Simulation summary

When the reaction O-AlMe2* + H2O2 → O-AlMe(OOH)* + CH4 (co-reactant's ligand exchange; following O-H* + AlMe3 → O-AlMe2* + CH4; the grafted Al is bonded to one O and one OH of the surface) on α-cristobalite SiO2(101) with a single-silanol surface concentration of 4.9 × 10¹⁴ cm⁻² (1.63 nm² cell) is calculated with r2SCAN+rVV10 (remark: this method missed its lab check on barriers), the barrier height ΔE‡ referenced to the adsorbed reactant state is 0.76 eV, the transition state energy ETS referenced to the non-interacting reactants is -0.14 eV and the transition-state energy relative to the adsorbed products is 1.02 eV. We ran HSE06-D3(BJ)//r2SCAN+rVV10 on the reaction SiCl2* → SiCl* + Cl* (decomposition of an adsorbed fragment; the group's Cl moves to a surface Ge atom that is two bonds from its site) bridging the two atoms of one dimer (Ge and Ge) on otherwise uncovered germanium (001) surface with 2×1 periodicity (2.56 nm² cell) (remark: r2SCAN+rVV10 missed its lab check on barriers) and found that its forward activation energy is 0.91 eV and its reverse reaction barrier is 0.56 eV.